heavily germanium-doped 3C-SiC (F-43m) with 0.926% silicon-site substitution (4.5×10²⁰ cm⁻³) (periodic doping, neutral charge state, lattice vectors held at pristine r2SCAN values, -43m symmetry at the dopant) was studied in r2SCAN (remark: not checked against measurements), where its mean NN distance d_NN of Ge equals 1.959 Å, its Ge offset from the regular lattice position equals 0.00 Å and its mean undoped-host bond length at the substitution site equals 1.887 Å.